DFT results

r2SCAN predicts that Ca$_5$Mg$_2$Zn (space group Pbam) has a formation energy from the elements of -0.07 eV/atom.

r2SCAN predicts that La$_2$ScPd$_3$Sn$_4$ (space group P$\bar{4}$m2) (remark: metallic, and in good metals electrons carry most of the heat) has a ratio of bulk modulus to shear modulus of 3.26, a P-wave velocity V$_P$ of 4.00 km s⁻¹, a transverse acoustic velocity of 1.87 km s⁻¹, an average sound speed v$_{avg}$ of 2.10 km s⁻¹, a Debye temperature (Θ$_D$) of 218 K and a theoretical minimum κ$_L$ of 0.52 W m⁻¹ K⁻¹.

r²SCAN+rVV10 predicts that Cs$_6$CdO$_4$ (space group P6$_3$mc) has an average atomic basin volume of cesium from Bader analysis of 32.1 Å³, an average atomic basin volume of cadmium from Bader analysis of 16.9 Å³ and an average atomic basin volume of oxygen from Bader analysis of 17.8 Å³.

r2SCAN gives K$_3$CdH$_5$ (space group I4/mcm) a ratio of bulk modulus to shear modulus of 1.38, a P-wave velocity V$_P$ of 3.78 km s⁻¹, a transverse acoustic velocity of 2.30 km s⁻¹, an average sound speed v$_{avg}$ of 2.54 km s⁻¹, a Debye temperature (Θ$_D$) of 285 K and a theoretical minimum κ$_L$ of 0.66 W m⁻¹ K⁻¹.

r2SCAN gives Mg4Pt3Au (space group P4/mmm) a bare intraband plasma frequency ħω_p of 6.62 eV, a smallest principal Drude plasma energy ħω_p of 6.12 eV, a lowest-energy plasmon of 15.88 eV, a plasmonic figure of merit −ε′/ε″ at 633 nm of 0.83, a solar-weighted absorptance of an optically thick sample of 25 % and a visible light transmittance of a 10 nm film of 27 %.

r²SCAN with spin–orbit coupling gives LaGaF$_6$ (space group Fm$\bar{3}$m) a split-off energy Δ$_{so}$ of 0.032 eV, a valence-band spin-splitting energy of 0.00 meV, a coefficient α of the SOC-induced valence-band spin splitting of 0.00 eV Å, a conduction band spin-splitting energy of 0.00 meV and a linear spin-splitting coefficient of the conduction band of 0.00 eV Å.

r²SCAN with spin–orbit coupling predicts that NaFeNbS$_3$ (space group P2$_1$/m) has a magnetic anisotropy constant K of 0.070 MJ/m³ and an E$_{MCA}$ of 0.025 meV per magnetic atom.

r2SCAN gives CsYHgF6 (space group Imma) a formation energy from the elements of -3.12 eV/atom.

r²SCAN+U gives Ni$_5$FeO$_4$(BO$_3$)$_2$ (space group Pmc2$_1$) a shortest B–O distance of 1.37 Å, a shortest Ni–O distance of 1.93 Å and a shortest Fe–O distance of 1.95 Å.

r²SCAN+U gives FeTe$_2$O$_5$ (space group Pna2$_1$) a bandgap pressure coefficient α$_P$ of -45.7 meV/GPa, a calculated change in band gap per unit volumetric strain of 2.93 eV, a calculated volume deformation potential of the minimum direct band gap of 2.93 eV, a log-log slope of magnetic moment versus volume of 0.01 and an inverse volume compressibility of 64.2 GPa.

r2SCAN gives SrPd$_4$GaSn$_2$ (space group R$\bar{3}$m) an imaginary part of the interband dielectric function at 3 eV of 7.3 and an imaginary part of the interband dielectric function at 5 eV of 5.3.

r2SCAN predicts that YSc$_2$Mg (space group P4mm) has a net magnetic moment μ of 0.14 μ_B/atom.